Computed values

We ran PBE0 on scheelite lutetium lithium fluoride and found that its calculated VBM–CBM gap is 10.73 eV. Experiment gives it a band gap of 10.4 eV (scheelite, single crystal).

We ran PBE+D3 on (S2Cl3)2(SO4) (space group C2) and found that its calculated VBM–CBM gap is 2.08 eV.

When MoTe3 (space group Imm2) is calculated with r2SCAN+D4, the calculated VBM–CBM gap is 0.00 eV.

When KCdP (space group P-6m2) is calculated with DD-RSH-CAM with spin-orbit coupling, the calculated VBM–CBM gap is 1.04 eV.